Calculated properties

1. HfZr3O8 (Pmm2), neutral O vacancy (site 2 of 6), 24-atom cell, from the pure elements: DFT (PBE) (remark: doubtful: it includes the strain energy of another functional's geometry) defect formation energy 5.71 eV
2. SnSi3Ge4 (Amm2), neutral Sn interstitial, 32-atom cell, from the pure elements: DFT (PBE) (remark: doubtful: it includes the strain energy of another functional's geometry) defect formation energy 3.40 eV
3. YCu2 (Imma), neutral Cu vacancy, 24-atom cell, Y-rich: DFT (PBEsol) defect formation energy 0.68 eV
4. trigonal In2GaP3 (P3m1, No. 156), neutral gallium-on-phosphorus antisite defect (next to 1 Ga and 3 In), 24-atom cell, μ_i = μ_i(pure element): MACE-MPA-0+D3(BJ) (machine-learned potential) defect formation energy 1.41 eV
5. orthorhombic TiTaAl6 (Cmmm, No. 65), neutral aluminum-on-titanium antisite defect, 32-atom cell, μ_i = μ_i(pure element): PET-OMAD-S (machine-learned potential) defect formation energy 2.27 eV
6. monoclinic hafnium(IV) oxide (P2_1/c, No. 14), neutral vacancy on the oxygen sublattice (4-fold site), Hf-rich case, periodic cell with 24 atoms: r2SCAN+D3(BJ) (remark: doubtful: it includes the strain energy of another functional's geometry) defect formation energy 1.10 eV
7. Hf4CN3 (I4/mmm), neutral Hf vacancy (next to 2 C and 4 N), 32-atom cell, from the pure elements: DFT (PBEsol) defect formation energy 4.35 eV
8. Cd8Se7Te (P1), neutral Cd vacancy (site 3 of 8), 32-atom cell, from the pure elements: DFT (PBE) defect formation energy 3.04 eV